We ran DFT-PBEsol on SbAlPAs (space group Pmm2, No. 25) and found that its lowest q = 0 optical phonon frequency ν_opt (minus sign if imaginary) is 85.95 cm^-1.
When MgCd₂CoO₄ (space group P3m1, No. 156) is calculated with SevenNet-0 (machine-learned potential) (remark: not the ground state), the lowest q = 0 optical phonon frequency ν_opt (minus sign if imaginary) is 39.19 cm^-1.
When SnZnO₂ (space group P4mm, No. 99) is calculated with rVV10, the lowest q = 0 optical phonon frequency ν_opt (minus sign if imaginary) is 143.5 cm^-1.
We ran PET-OMAD-S (machine-learned potential) on ordered Sc₀.₈Ga₀.₂N (space group I4/mmm, No. 139) and found that its lowest q = 0 optical phonon frequency ν_opt (minus sign if imaginary) is 50.89 cm^-1.